crystal & space group & system & observed & method & conduction band minimum below the vacuum level [eV] \\
\hline
BN & - & atomically thin sheet & - & PBEsol & 1.25 \\
Ga₈Se₅S₃ & - & neutral S vacancy (site 1 of 3) in a sheet, 32-atom host supercell & - & r²SCAN+D3(BJ) & 4.94 \\
SnGe2N4 & P21/m & (010) surface, 6.4 Å film & - & r2SCAN & 5.27 \\
alpha-SnS & - & atomically thin sheet, N = 2 layers & SnS (Pnma): electron affinity 3.65 eV (single crystal, 300 K, XPS and IPES) & HSE06 & 3.14 \\
GeSiO4 & C2221 & (110) surface, 15.2 Å film & - & PBE & 4.13 \\
KNaTe & Pnma & (001) surface, 9.4 Å film & - & PBE0@PBE & 1.23 \\
ZnTe & - & (110) facet, film thickness 13.1 Å & ZnTe (F-43m): electron affinity 3.5 eV (300 K) & PBE & 3.62 \\
Ca2NCl & R-3m & (11-20) surface, 7.2 Å film & - & PBEsol & 1.63 \\
In₄AlP₄As & R3m & (112̄0) facet, film thickness 6.2 Å & - & PBE & 4.75 \\
1T-SnSe₂ & P3̄m1 & atomically thin sheet, 1 ML & SnSe2 (P-3m1): electron affinity 5.18 eV (n-type) & r²SCAN+rVV10 & 5.28 \\
vacancy-ordered double perovskite Cs2TeCl6 & Fm-3m & (111) surface, 18.1 Å film & - & PBEsol & 3.43 \\
ScGaN₂ & P3m1 & (112̄0) facet, film thickness 10.1 Å & - & PBEsol & 2.44 \\